Computed values

Formula & Symmetry & Theory & Remark & Log moment slope with log volume & Hydrostatic bulk modulus [GPa] \\
\hline
V4InSnC2 & P-6m2 & DFT-r2SCAN & - & 16.7 & 142 \\
AlFe₆Ge & #123 & DFT-r2SCAN & - & 0.78 & 158 \\
Ba7As3 & P63mc & r2SCAN+rVV10 & - & 0.28 & 19.4 \\
ThMn12-type ZrFe12 & I4/mmm & DFT-r2SCAN & - & 0.64 & 161 \\
Ho2Ti3Si4 & P41212 & DFT-r2SCAN & 4f moments left out & 4.77 & 120 \\
Nd₄O₁₉Os₆ & #197 & DFT-r2SCAN & 4f moments left out & -0.72 & 122 \\
Ga₅RhTi₆ & #71 & DFT-r2SCAN & - & 3.41 & 131 \\
LaMg₂Ni₈Y & #160 & DFT-r2SCAN & - & 3.85 & 124 \\
Cu₅Fe & #12 & DFT-r2SCAN & - & 0.47 & 160 \\
GaO₁₆Rh₃Sr₈ & #121 & DFT-r2SCAN & - & 0.10 & 130 \\
6H-perovskite Ba₃Ir₂O₉Sm & - & DFT-r2SCAN & 4f moments left out & 0.52 & 131 \\
Eu₂InPt₂ & #15 & DFT-r2SCAN & - & 0.04 & 76.0 \\